Crystal  Space group  Method  Remark  Result  lab value
Cs8OCl3F3  R-3m  r2SCAN+rVV10  -  calculated minimum direct energy gap 2.14 eV  -
RbSr3Br7  C2/m  HSE06  -  calculated minimum direct energy gap 5.13 eV; calculated band gap including spin-orbit coupling 5.08 eV  -
Cs8Sb2Se  Immm  HSE06  -  calculated minimum direct energy gap 1.33 eV; calculated band gap including spin-orbit coupling 1.02 eV; calculated smallest direct gap including spin–orbit coupling (SOC) 1.24 eV  -
CaAl2SiO6  P1  HSE06  -  calculated minimum direct energy gap 6.62 eV; calculated band gap including spin-orbit coupling 6.62 eV  -
La2PbAt2  P-3m1  HSE06  -  calculated minimum direct energy gap 0.70 eV; calculated band gap including spin-orbit coupling 0.00 eV  -
Rb2NaZrCl6  Fm-3m  HSE06  -  calculated minimum direct energy gap 1.65 eV  -
copper tungstate  P-1  HSE06  -  calculated minimum direct energy gap 3.84 eV; calculated band gap including spin-orbit coupling 3.68 eV  band gap = 2.3 eV
Y2MgMnO6  C2/m  HSE06  -  calculated minimum direct energy gap 4.33 eV  -
Mg2Pt3O8  C2/m  HSE06  -  calculated minimum direct energy gap 3.16 eV; calculated band gap including spin-orbit coupling 3.12 eV; calculated smallest direct gap including spin–orbit coupling (SOC) 3.23 eV  -
Rb4CuGe2O7  P-1  r2SCAN+U  -  calculated minimum direct energy gap 2.30 eV  -
AgSnF6  P-1  GW (G0W0@r2SCAN)  -  calculated minimum direct energy gap 3.90 eV; Z factor at the valence band edge 0.73; Z factor at the conduction band edge 0.71  -
Lu4Sc2C3S3  C2/c  HSE06  -  calculated minimum direct energy gap 1.09 eV; calculated band gap including spin-orbit coupling 0.45 eV; calculated smallest direct gap including spin–orbit coupling (SOC) 1.08 eV  -
Li3Ni2PdO6  C2/m  HSE06  -  calculated minimum direct energy gap 0.23 eV  -
K2Ag2PuSe4  C2/m  HSE06  -  calculated minimum direct energy gap 0.90 eV  -
melilite-type Ca2MgGe2O7  -  HSE06  -  calculated minimum direct energy gap 5.51 eV; calculated band gap including spin-orbit coupling 5.39 eV  -
trechmannite (AgAsS2)  -  HSE06  -  calculated minimum direct energy gap 2.49 eV; calculated band gap including spin-orbit coupling 2.33 eV  AgAsS2 (phase not stated): smallest direct gap = 2.14 eV (293 K, photoconductivity spectral maximum), band gap = 2.08 eV (295 K, indirect, polarization perpendicular to crystal axis, indirect absorption edge)
V2Si4O11  P-1  HSE06  -  calculated minimum direct energy gap 3.32 eV  -
PbSnTe2  R3m  GW (G0W0@r2SCAN)  -  calculated minimum direct energy gap 1.33 eV; Z factor at the valence band edge 0.77; Z factor at the conduction band edge 0.78  -
K5EuMo4O16  P2/m  HSE06  -  calculated minimum direct energy gap 3.16 eV  -
Na3BiSiO4(CO3)  P2_1/m  HSE06  -  calculated minimum direct energy gap 4.69 eV; calculated band gap including spin-orbit coupling 3.93 eV; calculated smallest direct gap including spin–orbit coupling (SOC) 3.94 eV  -
LaAsTe  Pnma  HSE06  -  calculated minimum direct energy gap 0.48 eV; calculated band gap including spin-orbit coupling 0.39 eV; calculated smallest direct gap including spin–orbit coupling (SOC) 0.43 eV  -
KLu(SO4)2  R-3  HSE06  -  calculated minimum direct energy gap 7.85 eV; calculated band gap including spin-orbit coupling 7.82 eV  -
Cs2Pm2PuS6  C2/m  HSE06  4f levels left out  calculated minimum direct energy gap 2.21 eV  -
Ca4BiSbO  I4mm  HSE06  -  calculated minimum direct energy gap 1.80 eV; calculated band gap including spin-orbit coupling 1.07 eV; calculated smallest direct gap including spin–orbit coupling (SOC) 1.37 eV  -
Sr4N2Cl5  Immm  HSE06  -  calculated minimum direct energy gap 1.62 eV  -
rock-salt cadmium selenide  -  HSE06  -  calculated minimum direct energy gap 1.80 eV; calculated band gap including spin-orbit coupling 0.27 eV; calculated smallest direct gap including spin–orbit coupling (SOC) 1.63 eV  CdSe (hexagonal): band gap = 1.75 eV (A valence band); CdSe (wurtzite, P63mc): band gap = 1.75 eV (298 K)
Rb4CaCl6  R-3c  r2SCAN+rVV10  -  calculated minimum direct energy gap 5.66 eV  -
ordered Na0.5Li0.5Cl  P4/mmm  HSE06  -  calculated minimum direct energy gap 6.95 eV; calculated band gap including spin-orbit coupling 6.91 eV  -
AgHg2RhF8  P2/m  r2SCAN+rVV10  -  calculated minimum direct energy gap 0.71 eV; calculated band gap including spin-orbit coupling 0.55 eV  -
K4Cu3O6  C2/m  HSE06  -  calculated minimum direct energy gap 0.86 eV  -
C12H14N2O6S  C2/c  HSE06  -  calculated minimum direct energy gap 4.96 eV; calculated band gap including spin-orbit coupling 4.91 eV  -
La2NiGaO6  P2_1/c  HSE06  -  calculated minimum direct energy gap 2.13 eV  -